At the HSE06 ΔSCF on r2SCAN+rVV10 geometries level, a surface O atom (bonded to 3 Zr, and to Zn of the adsorbate; 0.3 Å below the adsorbate-free surface's top heavy atom) beside the adsorbed product of the step ZnEt* → Zn* + Et* (earlier: ZnEt2 dissociates at its bond to Et) on pristine (1̄11) facet of m-ZrO₂ (0.75 nm⁻² coverage) (remark: its lab check passed, but had no case like this; the product may have lower forms) shows an O 1s core ionization energy (relative to the vacuum level of the surface with no adsorbate, calibrated using one experimental peak) of 535.35 eV and a ΔBE(O 1s) vs. the substrate peak of 0.17 eV. According to r2SCAN molecular dynamics, one impact of a neutral 50 eV Ne atom on fluorinated m-HfO₂(1̄11) slab with F coverage of 18.3 nm⁻² (target at 0 K, bombarded at normal incidence, line of incidence 1.14 Å from F (1.0 Å above the surface) and 1.30 Å from Hf (0.5 Å deep), depth zero at the highest host atom, negative on the vacuum side) (remark: one trajectory, not a mean) has a change in potential energy ΔU at t = 435 fs of 15.70 eV. According to PBEsol on HSE06 geometries, the Fe_Ga–Zn_Ga pair in monoclinic Ga₂O₃ (charge +2, spin 3, on the Ga site with 4 O at a mean 1.84 Å and the Ga site with 6 O at a mean 2.00 Å, about C1 symmetry, nucleus: O with 3 Ga at 1.87 to 2.04 Å, 5.77 Å from the atom with the most spin) (remark: the ground state is unsure; not a gapped ground state in this method; the sign means little, as η is near 1) has an eQV_zz/h at the ¹⁷O nucleus of 0.63 MHz. At the HISS level, a single absorbed water molecule (intact H₂O or 2 OH) in bulk amorphous In-Ga oxide, In:Ga = 1:5 (remark: a learned potential made the glass; not checked against measurements, and a related check on crystals missed) shows a standard deviation over sites beside voids of the energy as two hydroxyls minus that as the intact molecule of 0.26 eV. According to HSE06, the W_Hf–Oᵢ pair in ordered Hf₀.₅Zr₀.₅O₂ (space group Pc) (polar orthorhombic phase, Hf and Zr in alternate (001) planes, charge -1, spin 1/2, about C1 symmetry, nucleus: Hf with 7 O at 2.07 to 2.26 Å, 3.6 Å from the atom with the most spin) (remark: hardly checked against measurements for such a metal; the isotropic part lacks core polarization) has a Hf-177 isotropic HFCC of 9.64 MHz and a dipolar ¹⁷⁷Hf hyperfine coupling constant T (A∥ = a_iso + 2T) of 0.60 MHz. According to r2SCAN+rVV10//rev-vdW-DF2, the cleavage of adsorbed SiH₂I₂ to adsorbed SiHI₂ plus adsorbed H on Ru/Si-terminated CsCl-type RuSi(110) precovered to 3.1 PF₃ per nm² (surface cell area 0.97 nm²) (remark: the same calculation in rev-vdW-DF2 missed its lab check on clean surfaces' barriers) has an Ea of the reverse step, with the products adsorbed apart as the reference of 1.04 eV and an apparent activation barrier, referenced to the gas-phase reactant of -0.90 eV. According to LAK ΔSCF on r2SCAN geometries, an O atom (neighbours Ga at 1.89 Å (which has 5 O), In at 2.15 Å (5 O), In at 2.16 Å (6 O); 2.78 Å from the defect) at interstitial H (charge -1; as H on metal; nearest metals Zn at 1.9 Å, In at 1.9 Å, Zn at 2.1 Å, Zn at 2.2 Å and In at 3.4 Å) in amorphous In-Ga-Zn oxide (In:Ga:Zn = 2:1:3) (remark: not checked against measurements; a learned potential made the glass; usually not the lowest form at this charge; includes a lasting rearrangement of the glass; without the cell's charged background, about 0.2 eV higher per unit of positive charge) has a core-electron binding energy shift ΔCEBE of O 1s from the O mean in the defect-free film of -0.63 eV. According to PBEsol on r2SCAN geometries, cadmium hopping between interstitial positions in hexagonal AlTi₂N (space group P6₃/mmc) (remark: not checked against measurements) has an Em in the (001) plane of 0.23 eV, an upper-bound activation energy for migration in three dimensions of 10.98 eV and a formation energy of the highest transition state for Cd migration, referenced to bulk Cd of 3.26 eV. At the RPBE level, Ca at the bcc Mo Σ3(110) twist grain boundary (0.84 nm² per solute atom) (remark: only its sign in r2SCAN was checked against measurements) shows a Δ(2γ_int) per solute atom in the Rice-Wang model, solute in the as-cleaved position (negative = embrittling) of -3.14 eV. At the r2SCAN+rVV10 level, the reaction N-H* + SiH(NMe2)3 → N-SiH(NMe2)2* + HNMe2 (first ligand exchange) on α-cristobalite SiO₂(101) with a surface NH₂ density of 4.9 nm⁻² (1.63 nm² supercell) (remark: the surface is metastable, as it has a lower form) shows a TS bond length of the new H-N bond of 1.14 angstrom, a TS bond length of the new Si-N bond of 2.40 angstrom, a TS bond length of the scissile N-H bond of 1.51 angstrom, a TS bond length of the scissile Si-N bond of 1.87 angstrom and a lower bound on the magnitude of the TS imaginary frequency of 432 cm-1. According to PBEsol ΔSCF on r2SCAN+rVV10 geometries, a C atom (in a molecule with no bond to the surface; bonded to 3 H and Si; one of 2 alike) of intact adsorbed SiMe2(NMe2)2 on Ru(0001), with a full layer of H in fcc hollows (coverage 0.99 per nm²) (remark: its lab check passed, but had no case like this; at best metastable, as a reacted form is lower; the hole is probably overscreened in this small cell; a charge-transfer final state, so the main line may lie higher) has a C 1s binding energy (referenced to the Fermi level, calibrated to one measured line) of 284.65 eV. At the r2SCAN+rVV10 level, the reaction Pb(Me2amd)* + F* + H(Me2amd)(g) → Pb(Me2amd)2* + HF(g) (Me2amd = N,N'-dimethylacetamidinate) at a top Pb atom (originally bonded to 7 F) on β-PbF2(111) (1.35 nm² cell) (remark: not checked against measurements; may include a rearrangement of the surface) shows a reaction energy of ligand uptake of 0.77 eV. According to LAK with a full core hole on r2SCAN geometries, an O atom (neighbours Ga at 1.83 Å (which has 4 O), Ga at 1.87 Å (4 O), Ga at 2.18 Å (6 O); 2.01 Å from the defect) at an O vacancy (charge +2; the missing O was bonded to 2 Ga and 1 Zn; nearest metals Zn at 1.6 Å, Ga at 2.2 Å, Ga at 2.6 Å, Zn at 3.2 Å and Ga at 3.3 Å) in amorphous Ga-Zn oxide (Ga:Zn = 1:1) (remark: such values missed their lab check; a learned potential made the glass; includes a lasting rearrangement of the glass) has an O K-edge onset energy relative to that of the same atom in the defect-free cell of 0.54 eV and a defect-induced shift of the same atom's O K-edge absorption centroid of -0.43 eV. At the r2SCAN+rVV10 level, the ligand transfer O* + CH3COCl → O-CO(CH3)* + Cl*, which hands Cl to a top Mg atom (originally bonded to 5 O) on MgO(100) at zero adsorbate coverage (1.41 nm² surface cell) shows a d_Cl-Mg (new bond, product) of 2.38 angstrom and a d_C-O (new bond, product) of 1.35 angstrom. At the ωB97X-D3(BJ) level, the pre-reaction complex of the gas-phase ligand exchange TiH₃I + AlH₃ → TiH₄ + AlH₂I (total electron spin 0) shows a S − S(separated reactants) at 298 K and 1 bar of -145.3 J/(mol K), a length of the additional Ti-Al bond between the two reactants of 2.46 angstrom, a Ti–Al Mayer BO (additional inter-reactant bond) of 0.62, a length of the additional Ti-H bond between the two reactants of 1.94 angstrom, a Ti–H Mayer BO (additional inter-reactant bond) of 0.32 and a length of the additional H-Al bond between the two reactants of 1.68 angstrom. According to PBEsol, the band of the antisymmetric N-H stretch of weakly hydrogen-bonded NH2 bonded to Al (2 modes per cell) at the reacting site after the step N-H* + N-Hf(NH2)3* → (N)2Hf(NH2)2* + NH3 (earlier: HfCl4 binds at N-H and loses Cl as HCl, then NH3 replaces the grafted group's Cl with NH2, releasing HCl (three times)) on saturated AlN(101̄0) with one Al–NH₂ bond per topmost Al and one N–H bond per topmost N (cell area 0.9 nm²) (remark: the product may have lower forms) has an ω_harm (intensity-weighted mean) of 3484 cm-1.